amorphous SiO₂ with 4.1 × 10¹⁴ OH groups/cm², reaction (O)2GaMe* + H2O → (O)2Ga(OH)* + CH4 (co-reactant's ligand exchange; following O-H* + GaMe3 → O-GaMe2* + CH4 and then O-H* + O-GaMe2* → (O)2GaMe* + CH4; the grafted Ga is bonded to two O of the surface), periodic cell with a 1.45 nm² cross section / HSE06-D3(BJ)//r2SCAN+rVV10 (remark: one patch of a glass that a learned potential made) / vacuum-referenced LUMO level of the slab after the step and desorption of any gaseous product: -1.92 eV